{"compound": "CH2CF2 adsorbed on Rh(100)", "method": "rev-vdW-DF2", "zero-point energy change on adsorption [eV]": -0.01, "net Bader charge on the adsorbate [e]": -0.27, "work function change on adsorption (one adsorbate per 1.16 nm²) [eV]": 0.04, "highest harmonic wavenumber of the adsorbate [cm-1]": 3031}